We ran r2SCAN+rVV10 on a neutral P vacancy (site 6 of 6) in In3AlNP3 (Cm) (48-atom cell) and found that its calculated E_LUMO − E_HOMO is 0.000 eV.
We ran PET-OMat-S (machine-learned potential) on Be₈PO₇ (#8) (short dopant–dopant distance) and found that its pair binding energy (negative = bound) is -4.100 eV.
We ran r2SCAN on Al₆B₂N₂AsP₅ (#1) and found that its electron band mass is 0.24 mₑ.
When a V_Cr[0] center in TiCrN (titanium chromium nitride) (#129) (pure-element reservoirs, 24-atom supercell) is calculated with PET-OMat-S (machine-learned potential), the defect formation energy is 2.4 eV.